Calculated properties

Compound	Space group	experiment	Method	Result
Ir3RhGe4	Pm	-	r2SCAN	D_calc 12.98 g/cm³; E_compound − E_competing phases 0 meV per atom; atomisation energy per atom 5.69 eV/atom; N(EF) 0.49 per eV per atom
Mg2In12Sn10PTe23	Imm2	-	r2SCAN	D_calc 6.34 g/cm³; E_compound − E_competing phases 83 meV per atom; atomisation energy per atom 2.86 eV/atom; N(EF) 0.33 per eV per atom
Cs3BSe3	R-3c	-	r2SCAN	D_calc 3.66 g/cm³; E_compound − E_competing phases 40 meV per atom; atomisation energy per atom 3.35 eV/atom
Mo13N24	P-6m2	-	r²SCAN+rVV10	D_calc 7.51 g/cm³; E_compound − E_competing phases 34 meV per atom; atomisation energy per atom 5.69 eV/atom; N(EF) 0.08 per eV per atom
CaRb3IO6	R-3c	-	r2SCAN	D_calc 4.28 g/cm³; E_compound − E_competing phases -33 meV per atom; atomisation energy per atom 3.69 eV/atom
ReMo5AsTe7	P-1	-	r2SCAN	D_calc 7.52 g/cm³; E_compound − E_competing phases 60 meV per atom; atomisation energy per atom 4.12 eV/atom; N(EF) 0.42 per eV per atom
Zr6BeCl12	R-3	-	r²SCAN+rVV10	D_calc 3.70 g/cm³; E_compound − E_competing phases -14 meV per atom; atomisation energy per atom 4.88 eV/atom
Mg17Ga12	I-43m	-	r2SCAN	D_calc 3.72 g/cm³; E_compound − E_competing phases 52 meV per atom; atomisation energy per atom 2.29 eV/atom; N(EF) 0.32 per eV per atom
GaRh2Fe3	Immm	-	r2SCAN	D_calc 9.51 g/cm³; E_compound − E_competing phases 16 meV per atom; atomisation energy per atom 4.97 eV/atom; N(EF) 0.36 per eV per atom
Zr2HfGe	P42/n	-	PBEsol	D_calc 8.94 g/cm³; E_compound − E_competing phases 44 meV per atom; N(EF) 0.98 per eV per atom
Sn8Tl3Rb4CsO12	R3	-	r2SCAN	D_calc 5.41 g/cm³; atomisation energy per atom 3.86 eV/atom
Ti3B4F2	P-3m1	-	r2SCAN	D_calc 4.21 g/cm³; E_compound − E_competing phases 56 meV per atom; atomisation energy per atom 6.29 eV/atom; N(EF) 0.21 per eV per atom
Th3Ir4Si4	Immm	-	r2SCAN	D_calc 12.47 g/cm³; E_compound − E_competing phases -30 meV per atom; atomisation energy per atom 7.06 eV/atom; N(EF) 0.63 per eV per atom
AgLa2CsTe4	P21/c	-	r²SCAN+rVV10	D_calc 5.61 g/cm³; E_compound − E_competing phases 36 meV per atom; atomisation energy per atom 4.25 eV/atom
C15 Fe2Zr	Fd-3m	density = 7614 kg/m³ (C15 Laves, polycrystal, X-ray density)	PBEsol	D_calc 8.12 g/cm³; E_compound − E_competing phases -79 meV per atom; N(EF) 0.77 per eV per atom
Zr7Se2S12	P-3	-	r²SCAN+rVV10	D_calc 4.09 g/cm³; E_compound − E_competing phases 42 meV per atom; atomisation energy per atom 5.71 eV/atom
NbHf2Y2N6	C2/m	-	r2SCAN	D_calc 8.03 g/cm³; E_compound − E_competing phases 75 meV per atom; atomisation energy per atom 6.83 eV/atom; N(EF) 0.18 per eV per atom
Mg3Al2Si3O12	Ia-3d	density = 3.54 g/cm³ (pyrope)	r2SCAN	D_calc 3.57 g/cm³; E_compound − E_competing phases 17 meV per atom; atomisation energy per atom 6.13 eV/atom
Bi3SbSe6	Pmc21	-	r²SCAN+rVV10	D_calc 7.16 g/cm³; E_compound − E_competing phases 13 meV per atom; atomisation energy per atom 3.05 eV/atom
Ta2O5	C2/m	Ta2O5 (phase not stated): cohesive energy = 7.16 eV per atom (atomization enthalpy at 298 K, from measured heats, thermochemical cycle); Ta2O5 (rhombic): density = 8.2 g/cm³	r²SCAN+rVV10	D_calc 7.63 g/cm³; E_compound − E_competing phases 34 meV per atom; atomisation energy per atom 7.52 eV/atom
Cr2GaO5	Cmcm	-	r²SCAN+rVV10	D_calc 4.94 g/cm³; E_compound − E_competing phases 83 meV per atom; atomisation energy per atom 5.30 eV/atom; N(EF) 0.41 per eV per atom
BePd4I	I4/mmm	-	r2SCAN	D_calc 8.99 g/cm³; E_compound − E_competing phases 79 meV per atom; atomisation energy per atom 3.82 eV/atom; N(EF) 0.68 per eV per atom
Hf3O8Te	P-3	-	r2SCAN	D_calc 8.09 g/cm³; E_compound − E_competing phases 36 meV per atom; atomisation energy per atom 6.76 eV/atom
ScZr2Al	I4/mmm	-	r2SCAN	D_calc 4.99 g/cm³; E_compound − E_competing phases 44 meV per atom; atomisation energy per atom 5.01 eV/atom; N(EF) 0.84 per eV per atom